DFT results

Sc2MoGa5 [I4mm] by DFT-r2SCAN → interband imaginary permittivity ε″ at 3 eV 21, interband imaginary permittivity ε″ at 5 eV 12